DFT results

* Y₃Ga₂Si₂ in C2/m, no. 12: r²SCAN closest Ga–Si contact distance 2.43 Å, closest Y–Si contact distance 2.93 Å, closest Y–Ga contact distance 2.99 Å